| formula | space group | system | functional | remark | result |
|---|---|---|---|---|---|
| ZnSnN$_2$ (zinc tin nitride) | R3m, rhombohedral | - | DFT (PBEsol) | without LO-TO splitting | highest-frequency Γ mode without LO–TO splitting 620 1/cm |
| SnClI | Pnma, orthorhombic | - | r2SCAN+rVV10 | - | longest Sn bond length in the first coordination shell 3.077 Å |
| Pt-Cu-In compound PtCu$_6$In | P$\bar{6}$m2, hexagonal | - | DFT (PBEsol) | - | cell volume per atom 13 Å3/atom |
| CuSn$_3$Zn$_2$O$_6$ (copper tin zinc oxide) | Cmm2, orthorhombic | - | vdW-DF-cx | - | theoretical band gap 0.0 eV |
| La-Rh-Cu compound La$_4$RhCu$_3$ | Pmm2, orthorhombic | - | vdW-DF-cx | - | theoretical band gap 0.0 eV |
| PdInSb$_4$ (palladium indium antimonide) | P4/mmm, tetragonal | - | DFT (PBEsol) | - | density of states N(E) averaged over approximately E$_F$ ± 0.2 eV 0.445 states/eV per atom |
| Y$_2$SbO$_2$ | I4/mmm, tetragonal | - | BEEF-vdW | - | density of states N(E) averaged over approximately E$_F$ ± 0.2 eV 0.139 states/eV per atom |
| FePt3 | P4/mmm | - | rVV10 | - | theoretical band gap 0.0 eV |
| Ni-Au compound NiAu$_2$ | Cmmm, orthorhombic | ordered, space group Amm2 | SCAN | - | formation energy 0.1 eV per atom |
| Ni-Cu compound NiCu | Pm$\bar{3}$m, cubic | - | DFT (LDA) | - | formation energy 0.1 eV per atom |
| CTe$_2$ | Pbcn, orthorhombic | - | BEEF-vdW | doubtful | directional harmonic mean hole mass ⟨1/m$_h$*⟩⁻¹ 0.780 m_0 |
| SrLi$_2$Se$_2$ (strontium lithium selenide) | C2/c, monoclinic | - | hybrid DFT (HSE06) | doubtful | average electron effective mass 0.27 m_0 |
| HfVF$_6$ (hafnium vanadium fluoride) | I4/mmm, tetragonal | - | rSCAN | - | largest local magnetic moment (spin contribution) 2.680 μ_B |
| Ag-In compound Ag$_3$In$_2$ | C2/m, monoclinic | - | DFT (PBEsol) | - | theoretical band gap 0.0 eV |
| TiCrNb16 | C2/m | - | MACE-MPA-0 (machine-learned potential) | without LO-TO splitting | highest-frequency Γ mode without LO–TO splitting 197 1/cm |
| Cd2GeSe4 | I-4 | - | LAK | doubtful: it includes the strain energy of another functional's geometry | E − E(Aem2) -71.88 meV/atom |
| CaAg$_2$CuF$_8$ (calcium silver copper fluoride) | I$\bar{4}$, tetragonal | fixed BaAg$_2$CuF$_8$ cell | DFT (r2SCAN) | - | density of states N(E) averaged over approximately E$_F$ ± 0.4 eV 0.347 states/eV per atom; degree of spin polarisation around E$_F$ 27.68 %; largest local magnetic moment (spin contribution) 0.281 μ_B |
| ScCu$_3$O$_6$ (scandium copper oxide) | Cmmm, orthorhombic | uniaxial strain ε = -0.5% along [010] | v2-sregTM | - | theoretical band gap 0.0 eV |
| Na-Sr-Hg-Bi compound NaSrHgBi | F$\bar{4}$3m, cubic | -4.5% equibiaxial strain in (001) | PET-MAD-S 1.6 (machine-learned potential) | - | cell volume per atom 29 Å3/atom |
| Nb-W-Co-Pt compound Nb$_2$WCo$_4$Pt | Pmmm, orthorhombic | - | DFT (PBEsol) | - | formation energy -0.2 eV per atom |
| Co-Pd-Pt compound Co$_2$Pd$_2$Pt | I4mm, tetragonal | - | DFT (LDA) | - | cell volume per atom 13 Å3/atom |
| In4GaN5 | I-4m2 | - | PET-OMAD-S+D3(BJ) (machine-learned potential) | - | formation energy -0.2 eV per atom |
| beta-BeO | - | +1% equibiaxial strain in (001) | PET-OMAD-S+D3(BJ) (machine-learned potential) | - | total energy per atom referenced to zero strain 1.722 meV/atom; mean in-plane stress (negative in compression) 3.931 GPa |
| Mo-Ir compound MoIr$_3$ | Cmcm, orthorhombic | - | vdW-DF2 | doubtful: it includes the strain energy of another functional's geometry | formation energy -0.1 eV per atom |